{"compound": "ZrTe2", "system": "sheet", "method": "DFT (PBE)", "electron work function [eV]": 4.88}
{"compound": "GeSc₂SeTe₃", "system": "nanosheet", "method": "rev-vdW-DF2", "remark": "doubtful", "electron work function [eV]": 4.99}
{"compound": "SnTiSSe₃", "system": "nanosheet", "method": "r2SCAN meta-GGA", "remark": "doubtful", "electron work function [eV]": 6.03}
{"compound": "tungsten hafnium telluride (WHfTe₄)", "system": "nanosheet, lattice fixed to that of WMoTe₄", "method": "revPBE", "electron work function [eV]": 4.68}
{"compound": "V₂GeO₂", "system": "nanosheet", "method": "DFT (PBEsol)", "electron work function [eV]": 5.38}
{"compound": "zirconium tungsten selenide (ZrWSe₄)", "system": "nanosheet", "method": "PBE+SOC", "electron work function [eV]": 4.90}
{"compound": "SnZrS₂Se₂", "system": "nanosheet", "method": "DFT (PBE)", "remark": "doubtful", "electron work function [eV]": 6.07}
{"compound": "ReMoS₂Se₂", "system": "nanosheet", "method": "DFT-LDA", "remark": "doubtful", "electron work function [eV]": 4.92}